Simulation summary

Within rev-vdW-DF2, CaAuMgSi2 (calcium gold magnesium silicide) [I-4m2] is found to have an average volume per atom of 19 Å³ per atom.
Ta2Ru intermetallic [I4/mmm] was studied in r2SCAN meta-GGA, where its average DOS within approximately ±0.2 eV of the Fermi level equals 0.869 states/eV per atom, its average band velocity magnitude at EF equals 3.851 10⁵ m/s, its orientationally averaged unscreened plasma frequency equals 5.725 eV, its in-plane Drude plasma frequency equals 6.130 eV, its Drude ħω_p (c-axis component) equals 4.814 eV and its directionally averaged resistivity–mean free path product equals 8.649 10⁻¹⁶ Ω m².
Within optB88-vdW, Sn2Se (tin selenide) [P63/mmc] is found to have an enthalpy of formation of -0.1 eV/atom.
GaB2NAs2 [P3m1] (at 1.5 GPa) was studied in HSE06 hybrid DFT, where its calculated smallest direct gap equals 0.907 eV.